Calculated properties

Crystal  Space group  Method  Energy relative to the Fmmm order [meV/atom]
GaTlSeTe  Pm, monoclinic  LDA  -1.278
InSc3N4  C2/c, monoclinic  MACE-MPA-0 (machine-learned potential)  -6.440